DFT results

We ran DFT (PBEsol) on MnAl (#221) and found that its density of states within about 0.2 eV of the Fermi level is 0.998 states/eV per atom, its mean Fermi velocity is 2.644 10⁵ m/s, its spin polarisation near the Fermi level is -82.19 % and its largest spin moment on one atom is 1.816 μB. Experimentally, MnAl (τ, P4/mmm) has an ordered moment of 1.94 μB (for Mn). We ran r2SCAN+rVV10 on NaMoSe₃ (#221) and found that its density of states within about 0.2 eV of the Fermi level is 0.655 states/eV per atom. When rock-salt ZrN (Fm-3m) (+1.6% biaxial strain in the (001) plane) is calculated with DFT (PBEsol), the density of states within about 0.2 eV of the Fermi level is 0.336 states/eV per atom, the mean Fermi velocity is 9.994 10⁵ m/s, the energy relative to the unstrained cell is 11.81 meV/atom and the mean in-plane stress, positive in tension is 9.527 GPa. We ran DFT (PBE) on GeV2Te4 (I-4m2) and found that its density of states within about 0.2 eV of the Fermi level is 0.582 states/eV per atom, its spin polarisation near the Fermi level is 93.13 % and its largest spin moment on one atom is 2.624 μB. We ran r2SCAN meta-GGA on NbNiGe2Si2 (C2) (at 20 GPa) and found that its density of states within about 0.2 eV of the Fermi level is 0.589 states/eV per atom. When Ag₃Sb (#25) (-2% uniaxial strain along [001]) is calculated with DFT (PBEsol), the density of states within about 0.2 eV of the Fermi level is 0.287 states/eV per atom, the mean Fermi velocity is 9.400 10⁵ m/s, the energy relative to the unstrained cell is 1.380 meV/atom and the uniaxial stress, positive in tension is -1.019 GPa. When WC-type MoP (-3% biaxial strain in the (0001) plane, other dimensions held) is calculated with r2SCAN meta-GGA, the density of states within about 0.2 eV of the Fermi level is 0.312 states/eV per atom and the mean Fermi velocity is 7.385 10⁵ m/s. When K4Cd2CS2 (P4/mmm) is calculated with DFT (PBE), the density of states within about 0.2 eV of the Fermi level is 0.552 states/eV per atom.